Computed values

NiZn₄ (I4/m) by r2SCAN => zz component of the Ni electric-field-gradient tensor in its principal axis system 0.25 ×10²¹ V/m², η of the EFG at Ni 0.00, modulus of the nickel nuclear quadrupole coupling e²Qq/h 0.980 MHz, maximum nickel nuclear quadrupole resonance (NQR) frequency 0.490 MHz, zz component of the Zn electric-field-gradient tensor in its principal axis system 2.71 ×10²¹ V/m², η of the EFG at Zn 0.92
Y₄RhAl₁₂ (Im3̄m) by r2SCAN => zz component of the Y electric-field-gradient tensor in its principal axis system 3.39 ×10²¹ V/m², η of the EFG at Y 0.00, zz component of the Rh electric-field-gradient tensor in its principal axis system 0.00 ×10²¹ V/m²
Sc₁₂In₃Ga (P4/mmm) by r2SCAN => zz component of the Ga electric-field-gradient tensor in its principal axis system -0.64 ×10²¹ V/m², η of the EFG at Ga 0.00, modulus of the gallium nuclear quadrupole coupling e²Qq/h 2.67 MHz, maximum gallium nuclear quadrupole resonance (NQR) frequency 1.33 MHz
MnGeOTe (P2₁/m) by r2SCAN => zz component of the Te electric-field-gradient tensor in its principal axis system 5.17 ×10²¹ V/m², η of the EFG at Te 0.00
MnBr₂Cl (Pnna) by r2SCAN+U+rVV10 => zz component of the Mn electric-field-gradient tensor in its principal axis system 1.69 ×10²¹ V/m², η of the EFG at Mn 0.15, modulus of the manganese nuclear quadrupole coupling e²Qq/h 13.5 MHz, maximum manganese nuclear quadrupole resonance (NQR) frequency 4.02 MHz, zz component of the Br electric-field-gradient tensor in its principal axis system -30.7 ×10²¹ V/m², η of the EFG at Br 0.75
CaNiPd₃O₈ (R3̄m) by r2SCAN+U => zz component of the Ca electric-field-gradient tensor in its principal axis system -3.78 ×10²¹ V/m², η of the EFG at Ca 0.00, modulus of the calcium nuclear quadrupole coupling e²Qq/h 3.73 MHz, maximum calcium nuclear quadrupole resonance (NQR) frequency 0.800 MHz, zz component of the Ni electric-field-gradient tensor in its principal axis system 0.75 ×10²¹ V/m², η of the EFG at Ni 0.00
Sc4Pd2ZnIn (R-3m) by r2SCAN => zz component of the Pd electric-field-gradient tensor in its principal axis system -0.09 ×10²¹ V/m², η of the EFG at Pd 0.00, modulus of the palladium nuclear quadrupole coupling e²Qq/h 1.39 MHz, maximum palladium nuclear quadrupole resonance (NQR) frequency 0.417 MHz, zz component of the Zn electric-field-gradient tensor in its principal axis system 0.90 ×10²¹ V/m², η of the EFG at Zn 0.00
Sc₄FeIn₃ (P4/mmm) by r2SCAN => zz component of the Fe electric-field-gradient tensor in its principal axis system 2.84 ×10²¹ V/m², η of the EFG at Fe 0.00